- gaseous GaEtCl, name: chloro(ethyl)gallium: ωB97M-V//ωB97X-D3(BJ) Ga 4p character of the orbital vacated on vertical ionization 28 %, Ga 4s character of the orbital vacated on vertical ionization 27 %, C 2p character of the orbital vacated on vertical ionization 20 %, Cl 3p character of the orbital vacated on vertical ionization 11 %, weight of the vertical-ionisation hole orbital outside the span of the occupied free-atom shells 7 %, root-mean-square (RMS) radius of the orbital from which the electron is removed in vertical ionization 2.0 angstrom
- gaseous GaMe(vinyl), name: methyl(vinyl)gallium: ωB97M-V//ωB97X-D3(BJ) Ga 4p character of the orbital vacated on vertical ionization 42 %, Ga 4s character of the orbital vacated on vertical ionization 24 %, C 2p character of the orbital vacated on vertical ionization 18 %, H 1s character of the orbital vacated on vertical ionization 5 %, C 2s character of the orbital vacated on vertical ionization 4 %, weight of the vertical-ionisation hole orbital outside the span of the occupied free-atom shells 7 %